Simulation summary

A neutral I vacancy (V_{I}) in a sheet of YInI6 (32-atom cell) was studied in r2SCAN, where its net spin moment of the cell equals 1 μB and its largest spin moment on one atom equals 0.321 μB.